According to r²SCAN, a free-standing 0.45 nm thick (0001) film of Re in P63/mmc (2 atomic layers, 300 K, current along [11-20]) (remark: not checked against measurements) has a ballistic conductance per unit width of 8.45 G₀/nm, a ballistic Landauer conductance per cross-sectional area G/A of 1.47 ×10¹⁵ S/m², a conductance per unit cross section relative to bulk in the ballistic limit of 1.32 and a σ/σ<sub>bulk</sub> (same constant τ) of 1.22.
According to r²SCAN, a free-standing 1.75 nm thick (001) film of Ni2Si in Pnma (30 atomic layers, both faces Ni-terminated and cut 0.64 Å above the next Si layer, 300 K, current along [010]) (remark: not checked against measurements) has a ballistic conductance per unit width of 12.5 G₀/nm, a ballistic Landauer conductance per cross-sectional area G/A of 0.553 ×10¹⁵ S/m², a conductance per unit cross section relative to bulk in the ballistic limit of 0.849 and a σ/σ<sub>bulk</sub> (same constant τ) of 0.700.